First-principles data

formula	space group	case	method	remark	substitution energy [eV]
TaNbC2	P3m1	Mo substituting for Ta, 1 in 9	PW91	doubtful: it includes the strain energy of another functional's geometry	0.1
Hf1 Si8 Ti3	C222	germanium dopant on a silicon site (next to 5 Si and 5 Ti), 1-in-24 replacement	r2SCAN	-	0.3
ScGaGeSiO7	P1	Sn substituting for Ge, 1 in 4	PBEsol	doubtful: this method may have relaxed the cell to another structure than the given one	0.8
C4 Mo3 W1	P-6m2	phosphorus dopant on a carbon site (next to 6 Mo), 1-in-12 replacement	PBE	doubtful: it includes the strain energy of another functional's geometry	0.5
S3 Se1 Sn2	R-3m	arsenic dopant on a sulfur site, 1-in-12 replacement	optB88-vdW	doubtful: it includes the strain energy of another functional's geometry	1.9
In5AlP2As4	Pm	Te substituting for As (site 2 of 4), 1 in 8	MACE-MPA-0 (machine-learned potential)	-	0.2
Al4 As6 Ga1 In1	P2	antimony dopant on an arsenic site (next to 4 Al), 1-in-12 replacement	r2SCAN	-	0.9
CuPt-ordered In2AsSb	-	germanium dopant on an antimony site, 1-in-7 replacement	PBEsol	-	0.6
As1 Nb1 Si1	P4/nmm	germanium dopant on a silicon site, 1-in-8 replacement	SevenNet-0 (machine-learned potential)	-	0.4
GeSi4	C2/m	Ga substituting for Ge, 1 in 6	PBE	doubtful: it includes the strain energy of another functional's geometry	0.5
antifluorite Ir2P	-	tellurium dopant on a phosphorus site, 1-in-8 replacement	PBE	-	2.9
HgCd2STe2	P3m1	Bi substituting for Te (next to 1 Cd and 3 Hg), 1 in 8	PET-OMat-S+D3(BJ) (machine-learned potential)	-	1.2
fluorite-type CoSi2	Fm-3m	bismuth dopant on a silicon site, 1-in-16 replacement	LDA	doubtful	3.3
In2 N1 P1	P3m1	carbon dopant on a nitrogen site, 1-in-9 replacement	MACE-MPA-0 (machine-learned potential)	-	1.5
Sn3GeO8	Immm	Sb substituting for Sn (site 2 of 2), 1 in 6	LDA	doubtful: it includes the strain energy of another functional's geometry	1.7
Ge3Si	Pmn21	Ga substituting for Si, 1 in 8	PET-OMAD-S (machine-learned potential)	-	0.0
wurtzite AlAs	-	phosphorus dopant on an arsenic site, 1-in-24 replacement	r2SCAN	-	-0.2
rhombohedral Sb	R-3m	arsenic at a substitutional site, 1-in-32 replacement	r2SCAN+rVV10	doubtful: it includes the strain energy of another functional's geometry	0.1
orthorhombic SrCuO2	-	barium dopant on a strontium site, 1-in-8 replacement	PBEsol	doubtful	0.4
Ba3Si4	P42/mnm	Cs substituting for Ba (site 2 of 3), 1 in 12	PBEsol	-	2.0
HfO2	Pca21	P substituting for O (3-fold site), 1 in 16	PBE+rVV10L	doubtful: it includes the strain energy of another functional's geometry	8.2
Al1 Ga2 In5 Sb8	Amm2	magnesium dopant on a gallium site, 1-in-4 replacement	r2SCAN	-	0.0
A15 V3Ge	-	indium dopant on a germanium site, 1-in-8 replacement	PET-MAD-S 1.6 (machine-learned potential)	-	1.9
Ge1 Si2 Sn1	R3m	arsenic dopant on a tin site, 1-in-7 replacement	LDA	doubtful: it includes the strain energy of another functional's geometry	0.0